First-principles data

At the r²SCAN level, D019 AlNi3 shows a magnetic moment per atom of 0.20 Bohr magnetons per atom. Experiment gives AlNi3 (Pm-3m) a saturation moment per atom of 0.0563 μB (magnetization measurement).
According to OFR2, RhOsSrBaO6 in R3, No. 146 has a magnetic moment per atom of 0.29 Bohr magnetons per atom.